Calculated properties

## triclinic Be₅F₁₂LiNO in P1
HSE results
calculated VBM–CBM gap: 4.68 eV

## Mn2CoIr6Ga2Ge in Immm
r²SCAN results
calculated VBM–CBM gap: 0.00 eV

## HfSnO4 in Pmmm
HSE results
calculated VBM–CBM gap: 3.80 eV

## monoclinic MnSb2S4 in C2/m
HSE results
calculated VBM–CBM gap: 1.82 eV
measured: MnSb2S4 (phase not stated): band gap 1.0 eV (600 to 750 K, thermal gap, electrical conductivity)

## tetragonal As₄Ga₂GeZn in I-42m, start: r²SCAN
GW (G0W0 from r2SCAN) results
calculated VBM–CBM gap: 1.20 eV

## orthorhombic intermetallic Li₂HfPt₃Be₁₂ in Imm2
GGA-PBEsol results
calculated VBM–CBM gap: 0.46 eV

## monoclinic GeSSe in P2₁/c
HSE results
calculated VBM–CBM gap: 2.47 eV

## monoclinic lithium mercury phosphide Li₄HgP₂ in Cc
G0W0 with spin-orbit coupling results
calculated VBM–CBM gap: 1.68 eV